Simulation summary

hybrid DFT (HSE06) run on intermetallic Ta5Rh [C2/m, no. 12] finished: density of states within about 0.2 eV of the Fermi level = 0.459 states/eV per atom
hybrid DFT (HSE06) run on intermetallic Ca2RhPt3 [R-3m, no. 166] finished: density of states within about 0.2 eV of the Fermi level = 0.312 states/eV per atom, shear modulus (Hill average) = 71.39 GPa, Young's modulus (Hill average) = 183.7 GPa, elastic constant C11 = 250.6 GPa, elastic constant C12 = 101.0 GPa, elastic constant C13 = 84.15 GPa
DFT-LDA run on intermetallic BaPtAlSn2 [Imm2, no. 44] finished: density of states within about 0.2 eV of the Fermi level = 0.339 states/eV per atom
hybrid DFT (HSE06) run on RuPtGaGe [F-43m] finished: density of states within about 0.2 eV of the Fermi level = 0.825 states/eV per atom, mean Fermi velocity = 3.598 10⁵ m/s
r²SCAN+D3(BJ) run on intermetallic MgLa2 [P4/mmm, no. 123] finished: density of states within about 0.2 eV of the Fermi level = 1.166 states/eV per atom
DFT (r2SCAN) run on Rb2In2PbSn [P4mm] (remark: doubtful) finished: density of states within about 0.2 eV of the Fermi level = 0.183 states/eV per atom
v2-sregTM run on PtSnTe3S [P3m1] finished: density of states within about 0.2 eV of the Fermi level = 0.473 states/eV per atom
PBEsol+SOC run on intermetallic CoPdNi4 [Cmmm, no. 65], (001) in-plane biaxial strain of +2.25% finished: density of states within about 0.2 eV of the Fermi level = 1.488 states/eV per atom, largest spin moment on one atom = 1.862 μB, largest orbital moment on one atom, in size = 0.103 μB
r²SCAN+SOC run on WRh [Pmma] finished: density of states within about 0.2 eV of the Fermi level = 0.697 states/eV per atom, mean Fermi velocity = 5.177 10⁵ m/s
hybrid DFT (HSE06) run on zirconium hafnium nitride (ZrHfN2) [R-3m, no. 166] finished: density of states within about 0.2 eV of the Fermi level = 0.281 states/eV per atom, mean Fermi velocity = 9.550 10⁵ m/s
rev-vdW-DF2 run on Pt3TeS5 [Cm, no. 8], -1.5% uniaxial deformation along [010] finished: density of states within about 0.2 eV of the Fermi level = 0.085 states/eV per atom
hybrid DFT (HSE06) run on intermetallic Mg2WCu3 [P4/mmm, no. 123] finished: density of states within about 0.2 eV of the Fermi level = 0.360 states/eV per atom
DFT-LDA run on LaCo2B2 [I4/mmm], -1% biaxial strain in the (001) plane finished: density of states within about 0.2 eV of the Fermi level = 0.438 states/eV per atom, energy relative to the unstrained cell = 2.807 meV/atom, mean in-plane stress, positive in tension = -3.542 GPa
hybrid DFT (HSE06) run on intermetallic LaRh2Zn3 [P6/mmm, no. 191], +2% uniaxial deformation along [1-100] finished: density of states within about 0.2 eV of the Fermi level = 0.495 states/eV per atom, energy relative to the unstrained cell = 1.313 meV/atom, uniaxial stress, positive in tension = 1.304 GPa
MS1 run on intermetallic MgZnSn [P63mc, no. 186] finished: density of states within about 0.2 eV of the Fermi level = 0.256 states/eV per atom
hybrid DFT (HSE06) run on TiCu4Al [Cmmm] finished: density of states within about 0.2 eV of the Fermi level = 0.233 states/eV per atom
DFT (r2SCAN) run on silver calcium arsenide (Ag4CaAs2) [R-3m, no. 166], with the lattice vectors of Ag4CaSb2 finished: density of states within about 0.2 eV of the Fermi level = 0.054 states/eV per atom
vdW-DF3-opt2 run on PbSi3CGe3 [Pmm2, no. 25], (100) in-plane biaxial strain of +1.2% finished: density of states within about 0.2 eV of the Fermi level = 0.030 states/eV per atom, energy relative to the unstrained cell = 3.076 meV/atom, mean in-plane stress, positive in tension = 2.005 GPa
DFT (PBEsol) run on intermetallic MgTiZn [P4/nmm, no. 129], with the lattice vectors of MgHfZn finished: density of states within about 0.2 eV of the Fermi level = 0.729 states/eV per atom
DFT (r2SCAN) run on intermetallic ZrAg5 [P4/mmm, no. 123] finished: density of states within about 0.2 eV of the Fermi level = 0.475 states/eV per atom, Drude plasma energy (mean over directions) = 5.571 eV, Drude plasma energy (in the basal plane) = 5.980 eV, Drude plasma energy (along c) = 4.647 eV, resistivity times mean free path, ρλ (mean over directions) = 11.76 10⁻¹⁶ Ω m², resistivity times mean free path, ρλ (in the basal plane) = 10.23 10⁻¹⁶ Ω m²
r²SCAN+rVV10 run on Zr2SSeTe2 [P3m1], -3% biaxial strain in the (0001) plane finished: density of states within about 0.2 eV of the Fermi level = 0.225 states/eV per atom, energy relative to the unstrained cell = 18.01 meV/atom, mean in-plane stress, positive in tension = -3.499 GPa
MS-PBEl run on Rb2WOCl5 [I4mm, no. 107], -0.75% uniaxial deformation along [001] finished: density of states within about 0.2 eV of the Fermi level = 0.463 states/eV per atom
DFT (r2SCAN) run on ZrPdGe [P-62m] finished: density of states within about 0.2 eV of the Fermi level = 0.348 states/eV per atom
DFT (r2SCAN) run on intermetallic BaPdInGa [R3m, no. 160] finished: density of states within about 0.2 eV of the Fermi level = 0.711 states/eV per atom, mean Fermi velocity = 4.325 10⁵ m/s, Drude plasma energy (mean over directions) = 4.374 eV, Drude plasma energy (in the basal plane) = 4.885 eV, Drude plasma energy (along c) = 3.108 eV, resistivity times mean free path, ρλ (mean over directions) = 15.43 10⁻¹⁶ Ω m²